Simulation summary

At the r2SCAN level, an In atom (bonded to 6 O; 3.68 Å from the defect) at interstitial H (charge -1; as a hydroxyl; nearest metals In at 2.4 Å, In at 2.5 Å, In at 2.9 Å, Ga at 2.9 Å and Ga at 3.3 Å) in amorphous In-Ga-Zn oxide (In:Ga:Zn = 3:1:1) (remark: not checked against measurements; a learned potential made the glass; metals trap two of the electrons, and in HSE06 such forms are almost never as stable as charge +1; without the cell's charged background, about 0.2 eV higher per unit of positive charge; with the core hole its sign may differ) shows an initial-state ΔBE(In 1s) vs. the In mean in the defect-free film of -0.59 eV and an initial-state In 1s core-level binding energy shift relative to the same atom in the defect-free structure of -0.05 eV. At the r²SCAN + T-matrix and Boltzmann transport level, an As(B) center in zinc-blende BN (charge +1, 1 unpaired electron, no free-carrier scattering, 1e20 defects/cm³) (remark: this method missed its lab check on dopants that give free carriers; leaves out scattering by the defect's spin or reorientation) shows a ⟨τph-def⁻¹⟩ at 3 THz (mass difference only) of 0.75 ns⁻¹, a ⟨τph-def⁻¹⟩ at 4 THz (mass difference only) of 3.1 ns⁻¹, a ⟨τph-def⁻¹⟩ at 6 THz (mass difference only) of 41 ns⁻¹, a ⟨τph-def⁻¹⟩ at 8 THz (mass difference only) of 500 ns⁻¹, a ⟨τph-def⁻¹⟩ at 12 THz (mass difference only) of 100 ns⁻¹ and a ⟨τph-def⁻¹⟩ at 16 THz (mass difference only) of 63 ns⁻¹. According to r²SCAN + T-matrix and Boltzmann transport, a Ge(Ga) center in α-GaN (charge +1, no free-carrier scattering, 1e20 defects/cm³, 300 K, relaxation-time approximation) (remark: this method missed its lab check on dopants that give free carriers; the defect's scattering is probably a little low) has a phonon frequency at 50% thermal conductivity accumulation of 3.0 THz and a phonon mean free path at 50% cumulative thermal conductivity of 500 nm. According to r2SCAN, H_i point defect near the interface of a-SiO2 on a-InGaZnO4 (0.6 Å into the amorphous SiO2 from interface 2, bonded to 1 O at charge +1, bonded to 1 Si at charge -1) (remark: one site in one model; shallow levels aren't counted) has a stable charge q between the valence and conduction band edges of a-InGaZnO4 of 1 e. At the PBE0-D3(BJ)//ωB97X-D3(BJ) level, the product complex of the gas-phase ligand exchange MoCp2Cl2 + AlH3 → MoHCp2Cl + AlH2Cl (singlet) (remark: not checked against measurements) shows a H_rel (298 K, separated reactants as zero) of -242.5 kJ/mol. According to rev-vdW-DF2, one Pt atom on a free-standing 1H-TaS2 sheet with an O impurity on one S site of the upper surface (at the transition state for passing through) has a signed height from the midplane of the layer, positive above of 0.82 angstrom, a q_Bader(Pt) of -0.28 e, a Hirshfeld magnetic moment of Pt of 0.00 μB, a net spin moment of 0 μB, a shortest Pt-S distance of 2.34 angstrom and a shortest Pt-Ta distance of 2.49 angstrom. According to RPBE + a Boltzmann size-effect model, L11 CuPt (R-3m, #166) (averaged over orientations, single crystal with fully diffuse surfaces) (remark: not checked against measurements; its bulk resistivity comes from a calculation that missed its lab check) has an electrical resistivity at T = 295 K for a square cross-section interconnect line with 5 nm width of 24.0 micro-ohm cm, an electrical resistivity at T = 295 K for a square cross-section interconnect line with 10 nm width of 13.9 micro-ohm cm, an electrical resistivity at T = 295 K for a square cross-section interconnect line with 20 nm width of 8.79 micro-ohm cm and an electrical resistivity at T = 295 K for a square cross-section interconnect line with 50 nm width of 5.72 micro-ohm cm. According to RPBE ΔSCF on r²SCAN+rVV10 geometries, a surface Al atom (bonded to 7 Al, and to Cl and Hf of the adsorbate; 0.3 Å above the adsorbate-free surface's top heavy atom) beside intact adsorbed HfCl4 on clean Al(111) surface (coverage 0.91 per nm²) (remark: its lab check passed, but had no case like this) has an Al 2p3/2 BE (vs. EF, one-point calibration to experiment) of 73.13 eV and a ΔBE(Al 2p3/2) vs. the substrate peak of 0.49 eV. According to HSE06, a N(O) center in wurtzite OZn (charge +2, spin 1/2, about Cs symmetry, nucleus: N with 1 O at 1.36 Å and 3 Zn at 1.93 to 2.13 Å, part of the defect and with the most spin) (remark: this charge is never the stable one) has a smallest-magnitude principal value of the ¹⁴N hyperfine tensor of -6.22 MHz, a principal component of A(¹⁴N) with the second-largest magnitude of -8.37 MHz, an A(¹⁴N) principal value (largest in magnitude) of 74.2 MHz and a core polarisation term of the ¹⁴N isotropic HFCC of -27.1 MHz. At the r2SCAN level, an O atom (bonded to 1 In and 2 Ga; 1.97 Å from the defect) at interstitial H (charge -1; as a hydroxyl; nearest metals Ga at 2.3 Å, Ga at 2.4 Å, Ga at 3.0 Å, Ga at 3.0 Å and Ga at 3.1 Å) in amorphous InGaZnO4 of low density (5.53 g/cm³) (remark: such values missed their lab check; a learned potential made the glass; metals trap two of the electrons, and in HSE06 such forms are almost never as stable as charge +1; includes a lasting rearrangement of the glass) shows a ¹⁷O quadrupolar coupling constant C_Q of 4.39 MHz and a η (EFG) of 0.60. At the r²SCAN+rVV10 level, the band of the rock of SiH2 bonded to C and Ge (mixed with the rock of CH3 bonded to Si; one mode per cell) at the reacting site after the step SiH3CH3(g) → SiH2CH3* + H* (at the two atoms of one dimer (bare Si and bare Ge)) on clean 2×1-reconstructed Si(001) surface (2.4 nm² cell) (remark: not checked against measurements; this method's intensities are noisy on Si and Ge, and weak ones by twofold or more; the product may have lower forms) shows an IR band intensity per simulation cell (electric field along the surface normal) of 1.1 km/mol. At the r2SCAN level, polar Pca2₁ HfO2 with cation-site fractions of 6.25% Gd and 6.25% Ta (stress-free, one quasi-random Hf28Gd2Ta2O64 cell, uniform polarization reversal through the tetragonal structure) (remark: not checked against measurements) shows an activation barrier for ferroelectric switching of 65.0 meV per formula unit, an energy of the switched state referenced to the as-built state, dopants staying on the same sites of -4.1 meV per formula unit and a switched charge density along c divided by two (Ps) of 51.3 μC/cm2. According to ωB97M-V/SMD//B3LYP-D4, the first transition state in the aqueous cleavage of the Si-O bond of Si(OH)3-OSiH3 (a cluster model of SiO2) by HF2⁻ (3 further explicit waters, etchant at 1 mol/L, associative path; at this point: Si-F forms and H transfer) has a bond order (Wiberg) of the Si–O linkage to the departing fragment of 0.63, an IAO partial charge of the central Si of 1.90 e, an IAO atomic charge on the departing O atom of -1.04 e and a WBI(Si–F, forming) of 0.23. At the LAK with a full core hole on r²SCAN geometries level, an O atom (neighbours Ga at 1.83 Å (which has 4 O), Ga at 1.87 Å (4 O), In at 2.27 Å (6 O); 2.13 Å from the defect) at an O vacancy (charge +2; the missing O was bonded to 1 In and 2 Ga; nearest metals Ga at 2.0 Å, Ga at 2.1 Å, In at 2.2 Å, Ga at 3.2 Å and In at 3.2 Å) in amorphous In-Ga mixed oxide with a molar In-to-Ga ratio of 3:1 (1 eV broadening, energy scale calibrated to ZnO's measured peak) (remark: such values missed their lab check; a learned potential made the glass) shows an oxygen K-edge XAS onset (0.25 Mb cross-section threshold) of 532.01 eV, a center of gravity of the O K-edge absorption from 528 to 548 eV of 538.46 eV, an energy of the 1st of 2 peaks in the oxygen K-edge X-ray absorption spectrum of 534.7 eV and an energy of the 2nd of 2 maxima in the oxygen K-edge X-ray absorption spectrum of 539.8 eV. According to detailed balance with unit sticking on optB88-vdW//rev-vdW-DF2, Ru(CH2CHCHCH2)(PhEt) adsorbed on Ru(0001) (PhEt: ethylbenzene) (remark: the same calculation in rev-vdW-DF2 missed its lab check on binding energies) has a log10 k_des (s⁻¹) at 200 °C of -16.7, a log10 k_des (s⁻¹) at 300 °C of -10.6 and a log10 k_des (s⁻¹) at 400 °C of -6.3. According to LC-ωPBE-D3(BJ)/SMD//B3LYP-D4, the aqueous cleavage of the Si-O bond of Si(OSiH3)3-OH (a cluster model of SiO2) by HF2⁻ (3 further explicit waters, etchant at 1 mol/L, associative path) (remark: this method missed its lab check) has a ΔG‡ at 25 °C (maximum rise in G from the reactants or any prior minimum) of 57.3 kJ/mol and a decadic logarithm of the Eyring–Polanyi rate per bond in s⁻¹ at 25 °C with etchant at 1 mol dm⁻³ of 2.8. According to HSE06, interstitial H near the interface of Hf0.5Zr0.5O2/SiO2 on Si(001) (1.6 Å into the amorphous SiO2 from interface 1, the upper (001) face of Si against SiO2, bonded to 1 Si at charge +1, bonded to 1 Si at charge -1, Fermi level at the VBM of Si, against H2 molecules) (remark: one site in one model; probably a metastable form; not checked against measurements) has an E^f (q = 0) of 2.42 eV. At the HSE06-D3(BJ)//r²SCAN+rVV10 level, the reaction Sn* + 4 F* + 4 Hacac(g) → Sn vacancy + Sn(acac)4(g) + 4 HF(g) at a top Sn atom (originally bonded to 6 F) on SnF4(001) surface (1.65 nm² cell) (remark: r2SCAN+rVV10 missed its lab check on which materials etch) shows an overall reaction energy, normalized per atom removed of 4.52 eV. At the r2SCAN level, a Zn atom (bonded to 4 O at 1.89 to 2.09 Å) in amorphous 1:2:1 indium-gallium-zinc oxide (defect-free, quenched sample 3) (remark: such values missed their lab check; a learned potential made the glass) shows a zinc-67 quadrupolar coupling C_Q of -19.3 MHz and a η (EFG) of 0.79. At the rev-vdW-DF2//r²SCAN+rVV10 level, the reaction AlH3* → Al vacancy + AlH3(g) at a top Al atom (originally bonded to 2 O and 2 F) on amorphous Al2O3 with 7.2 F/nm² (1.11 nm² cell) (remark: not checked against measurements; a state may be metastable; one patch of a glass that a learned potential made; the surface is metastable, as it has a lower form) shows an etch product desorption energy of 1.73 eV. At the PBE0-D3(BJ) on r²SCAN+rVV10 geometries level, the reaction Si-O + NH3 → Si-NH2 + H-O of one molecule with one Si-O bond in borophosphosilicate glass with three B and two P to 14 Si (modelled as Si28B6P4O75) (at one 1.66 Å bond picked for a low transition state, with the attacked Si bonded to 4 O, and the leaving O to 1 P and 1 Si at an angle of 123° to the bond) (remark: barely checked against measurements; the glass is a bond-switching model; other bonds change too; probably about 0.2 eV too low, to judge by coupled cluster on molecules) shows a transition-state energy above the molecule's lowest state beside the bond of 0.80 eV. At the LC-ωPBE-D3(BJ)/SMD//B3LYP-D4 level, the aqueous cleavage of the Si-O bond of Si(CH3)3-OSiH3 (a cluster model of a low-k organosilicate) by water (helped by H2PO4⁻) (3 further explicit waters, etchant at 1 mol/L, direct path with no adduct) (remark: this method missed its lab check) shows a ΔG‡ at 25 °C (maximum rise in G from the reactants or any prior minimum) of 126.7 kJ/mol and a decadic logarithm of the Eyring–Polanyi rate per bond in s⁻¹ at 25 °C with etchant at 1 mol dm⁻³ of -9.4. At the optB86b-vdW on r²SCAN geometries level, vacancy-mediated Ni diffusion in NTi2 (P42/mnm, #136) (on Ti's site, paired with a vacancy of Ti) (remark: the same calculation in r2SCAN missed its lab check) shows an Ea for diffusion at constant cv of 1.74 eV. According to ωB97M-V/SMD//B3LYP-D4 with 12 explicit outer waters plus a DLPNO-CCSD(T) correction found without them, the aqueous equilibrium [As(OH)3] + C2H5NO2 ⇌ [As(C2H4NO2)(OH)2] + H2O (ligand, in any protonation state: glycinate) (remark: not checked against measurements, and ωB97M-V/SMD's mean absolute error on binding constants is 1.8 log units; a structure keeps a stray imaginary mode) has a common logarithm of the reaction equilibrium constant at 25 °C of -5.4. According to r2SCAN, a Zn atom (neighbours O at 1.90, 1.97, 2.04 and 2.15 Å; H at 1.72 Å; nearest metal Zn at 2.76 Å; 1.72 Å from the defect) at interstitial H (charge 0; as H on metal; nearest metals Zn at 1.7 Å, In at 2.4 Å, Zn at 3.0 Å, In at 3.2 Å and Zn at 3.2 Å) in amorphous 4:2:3 indium-gallium-zinc oxide (remark: a learned potential made the glass; the structure isn't a minimum in HSE06; the isotropic part lacks core polarization; this form is never the stable one in HSE06) has a contact hyperfine coupling to the Zn-67 nucleus of -83.0 MHz, a smallest-magnitude ⁶⁷Zn A-tensor principal component of -64.0 MHz, a principal ⁶⁷Zn hyperfine coupling constant of intermediate magnitude of -80.0 MHz and a principal ⁶⁷Zn hyperfine coupling constant of largest magnitude of -105 MHz. At the PBEsol level, a lone Cu adatom on an Sb-doped Cu(111) surface (1/4 of top-layer sites substituted) (remark: the same calculation in r2SCAN+rVV10 missed its lab check on metal adatoms; the added element's arrangement is assumed) shows an E_ads (vs. isolated atom, negative = bound) of -2.762 eV. According to PBEsol on r²SCAN+rVV10 geometries, a free-standing (101) film of 8 cation layers cut from polar orthorhombic (Pca21) HfO2 (polar axis c, at -3% biaxial strain, with 1 × (OH⁻ added on the positive face and H⁺ added on the negative face) per 34 Å² cell) (remark: not checked against measurements; rough, as the bare film leaves this phase) has a reaction energy ΔE per +/− charge pair deposited on the surfaces of the adsorbate-free slab, with H2O as reactant (negative if downhill) of -2.835 eV. At the binary-encounter-Bethe (BEB) theory on Hartree-Fock orbitals with an ωB97M-V threshold level, gaseous Ta(NMe2)5 (name: pentakis(dimethylamido)tantalum (PDMAT)) (remark: not checked against measurements; Hartree-Fock's electronic state may differ from DFT's) shows a total ionisation cross section σ_ion for 8 eV electrons of 0.203 Å², a total ionisation cross section σ_ion for 10 eV electrons of 1.05 Å², a total ionisation cross section σ_ion for 12 eV electrons of 2.61 Å², a total ionisation cross section σ_ion for 15 eV electrons of 6.00 Å², a total ionisation cross section σ_ion for 20 eV electrons of 14.9 Å² and a total ionisation cross section σ_ion for 30 eV electrons of 28.7 Å². According to r²SCAN+rVV10 with PBEsol's Born charges and ε∞, anatase-type TiO2 containing 1 oxygen vacancy and 1 Ti-site Sr for every 8 formula units (lowest arrangement found, stress-free, space group P1, the ideal anatase cell's axes a ≤ b, single domain at 0 K and fixed strain) (remark: this method missed its lab check; the anatase cell is probably only metastable; the anatase cell is partly reconstructed) has a Tr(ε_static)/3 of 22.9, a total (electronic + ionic) dielectric constant along a of 29.5, an εb(0) of 18.2 and a static permittivity εc of 20.9. At the B3LYP-D4/C-PCM level, the intermediate in the aqueous cleavage of the Si-Si bond of Si(OH)3-SiH3 (a cluster model of silicon) by H2F3⁻ (3 further explicit waters, etchant at 1 mol/L, associative path; at this point: adduct) shows a Si–Si(leaving group) distance of 2.355 angstrom, a new-bond length d(Si–F) of 1.773 angstrom and an angle subtended at the central atom by the added group and the leaving group of 87 deg. According to transition-state theory on rev-vdW-DF2//r²SCAN+rVV10, the reaction CoCp2 → C10H9Co* + H* (by C-H scission; CoCp2 = bis(cyclopentadienyl)cobalt) on Cu2O(100) with 5.6 bridging OH per nm² (a model of copper's native oxide) (1.43 nm² cell, gas at 10 Pa) (remark: this method missed its lab check on sticking probabilities; a by-product's leaving isn't counted; a higher saddle may lie on the way; the product can fall back, so it assumes a further step that takes 1 s; with estimated vibrations) has a log10(net TOF / s⁻¹) at 150 °C, without competing reactions of -8.2, a log10(net TOF / s⁻¹) at 250 °C, without competing reactions of -7.8, a log10(net TOF / s⁻¹) at 350 °C, without competing reactions of -8.7 and a log10(net TOF / s⁻¹) at 450 °C, without competing reactions of -9.4. At the PBEsol on rescaled r²SCAN geometries (VASP) level, Mg on Ga's site at the antiphase boundary on (110) in GaSb (F-43m) (charge -1) (remark: not checked against measurements) shows a segregation energy at the site closest to the fault plane (negative = bound) of 0.393 eV and a segregation energy at the lowest-energy site near the fault (negative = bound) of -0.033 eV.